First-principles data

- ZrSnS2 (R-3m): r2SCAN Im ε_inter at ħω = 0.5 eV 15, Im ε_inter at ħω = 0.75 eV 17, Im ε_inter at ħω = 1 eV 15, Im ε_inter at ħω = 1.25 eV 10, Im ε_inter at ħω = 1.5 eV 11, Im ε_inter at ħω = 2 eV 6.1